Lu2Sc2S4Br3Cl [Fmm2]
functional: PET-OMAD-S+D3(BJ) (machine-learned potential)
bulk modulus B0: 30 GPa